| compound | space group | system | method | substitutional energy [eV] |
|---|---|---|---|---|
| Ga2AlN3 | P3m1 | O substituting for N (next to 4 Ga), under +4.5% of biaxial strain in the (0001) plane ({111} on the underlying cubic axes), 1 in 12 | MACE-MPA-0 (machine-learned potential) | -2.12 |